Calculated properties

r2SCAN+rVV10 predicts that the reaction Zn (adatom) + Ga (top layer) → Zn (top layer) + Ga (adatom) (incorporation of an adatom) on clean (110) face of GaSb (lateral cell area of 1.58 nm²) has a mean Zn-host bond distance (Zn in the surface layer) of 2.65 Å.